We ran HISS+SOC on V_Se (q = 0) (site 1 of 3) in a sheet of Hf2Pt3S7Se3 (30-atom supercell) and found that its theoretical energy of the lowest unoccupied state relative to the highest occupied state is 1.487 eV.

When Cl_S (site 1 of 3) in BaCaGeS4 (P2_1/m) (site fraction 1/16) is calculated with DFT-LDA, the theoretical energy of the lowest unoccupied state relative to the highest occupied state is 0.256 eV.

When Zn_Li in rubidium lithium molybdate (Cc) (site fraction 1/4) is calculated with DD-PBE0, the theoretical energy of the lowest unoccupied state relative to the highest occupied state is 3.642 eV, the total spin moment per cell is 1 μB and the maximum local spin moment is 0.503 μB.

When Cd_Cu in BeCu2SiTe4 (I-42m) (25% Cd substitution) is calculated with GGA-PBEsol, the theoretical energy of the lowest unoccupied state relative to the highest occupied state is 0.000 eV.

We ran HSE on Cu_i (q = 0) in zinc metastannate (R32) (40-atom supercell) and found that its theoretical energy of the lowest unoccupied state relative to the highest occupied state is 0.000 eV.

We ran HISS on a neutral O vacancy (3-fold site) in CsFeMo2O8 (P-3m1) (36-atom cell) (remark: not the ground state) and found that its theoretical energy of the lowest unoccupied state relative to the highest occupied state is 1.347 eV, its total spin moment per cell is 13 μB and its maximum local spin moment is 4.241 μB.

We ran HSE on ErAgW2O8 (C2/m) and found that its theoretical energy of the lowest unoccupied state relative to the highest occupied state is 4.416 eV and its maximum local spin moment is 2.960 μB.

When P_Si in Ge5Si (P31m) (site fraction 1/6) is calculated with r²SCAN, the theoretical energy of the lowest unoccupied state relative to the highest occupied state is 0.000 eV.

When a neutral As-on-Sb antisite in K2Hg2AsSb (P3m1) (24-atom cell) is calculated with GGA-PBEsol, the theoretical energy of the lowest unoccupied state relative to the highest occupied state is 0.000 eV.

When V_Ge (q = 0) (site 7 of 12) in SnGe12Si (R3m) (42-atom supercell) is calculated with GFN1-xTB (tight binding), the theoretical energy of the lowest unoccupied state relative to the highest occupied state is 0.000 eV.

When V_Se (q = 0) (site 3 of 4) in KCr5Se8 (C2/m) (28-atom supercell) is calculated with GGA-PBEsol (remark: doubtful: it relaxed to a cell whose proportions differ from the given one's by over 8%), the theoretical energy of the lowest unoccupied state relative to the highest occupied state is 0.000 eV.

When V_As (q = 0) (site 3 of 4) in In3Al4As4Sb3 (P1) (42-atom supercell) is calculated with r²SCAN, the theoretical energy of the lowest unoccupied state relative to the highest occupied state is 0.000 eV.